{"compound": "CrMnS4Zn", "space_group": "Imma, no. 74", "system": "at 300 K", "method": "r²SCAN", "remark": "metallic, and in good metals electrons carry most of the heat; the lattice part leaves out scattering by electrons, so may be too high", "lattice thermal conductivity (a) [W/(m K)]": 9.0, "lattice thermal conductivity (b) [W/(m K)]": 11, "lattice thermal conductivity (c) [W/(m K)]": 9.4}
{"compound": "Ba3YInS6", "space_group": "R-3c", "system": "at 600 K", "method": "r2SCAN+rVV10", "lattice thermal conductivity [W/(m K)]": 1.1, "isotopically pure lattice thermal conductivity [W/(m K)]": 1.1, "lattice thermal conductivity in 100 nm grains [W/(m K)]": 0.92, "lattice thermal diffusivity [mm²/s]": 0.71, "isochoric heat capacity [MJ/(m³ K)]": 1.54, "heat capacity weighted anharmonic linewidth percent of frequency": 5.8}
{"compound": "CaFeGaO4", "space_group": "Cmcm, no. 63", "system": "at 300 K", "method": "r2SCAN+U", "lattice thermal conductivity [W/(m K)]": 17, "isotopically pure lattice thermal conductivity [W/(m K)]": 17, "lattice thermal conductivity in 100 nm grains [W/(m K)]": 12, "lattice thermal diffusivity [mm²/s]": 7.0, "isochoric heat capacity [MJ/(m³ K)]": 2.46, "heat capacity weighted anharmonic linewidth percent of frequency": 1.3}
{"compound": "AgMgO7P2", "space_group": "C2, no. 5", "system": "at 300 K", "method": "r²SCAN", "lattice thermal conductivity [W/(m K)]": 3.2, "isotopically pure lattice thermal conductivity [W/(m K)]": 3.2, "lattice thermal conductivity in 100 nm grains [W/(m K)]": 2.5, "lattice thermal diffusivity [mm²/s]": 1.3, "isochoric heat capacity [MJ/(m³ K)]": 2.42, "heat capacity weighted anharmonic linewidth percent of frequency": 2.8}